[r2SCAN meta-GGA] InGaZnO4 in a low-density amorphous state at 4.75 g/cm³, Zn atom (bonded to 4 O; 3.99 Å from the defect) at an O vacancy (charge +2; the missing O was bonded to 2 In and 1 Ga; nearest metals In at 2.1 Å, In at 2.3 Å, Ga at 2.7 Å, Ga at 3.3 Å and Ga at 3.9 Å) (remark: not checked against measurements; a learned potential made the glass; without the cell's charged background, about 0.2 eV higher per unit of positive charge; with the core hole its sign may differ): initial-state Zn 1s core-level binding energy shift relative to the Zn average in the defect-free film = -0.16 eV, Zn 1s BE shift (initial state only, same atom, defective minus pristine) = -0.05 eV